Computed values

With WC, we obtain for monoclinic AlGaO3 (remark: doubtful: it includes the strain energy of another functional's geometry) an energy of mixing from Al2O3 and Ga2O3 in the C2/m structure of -20.03 meV/atom.